First-principles data

When Co7Rh3(110) surface in No. 38 (t_film = 5.8 Å) is calculated with PBEsol, the vacuum work function is 4.7 eV. We ran HSE06 on W2VGeSi5(010) surface in No. 42 (t_film = 13.6 Å) and found that its vacuum work function is 4.3 eV.